We ran r²SCAN ΔSCF on a pair made of beryllium substituting for gallium and arsenic substituting for nitrogen in wurtzite gallium mononitride (charge +1, atom: Be with 3 N at 1.68 to 1.74 Å and 1 As at 2.21 Å, part of the defect) (remark: such values missed their lab check, which had only other elements) and found that its ΔEB(Be 1s) relative to Be_Ga (q = -1) is 0.80 eV.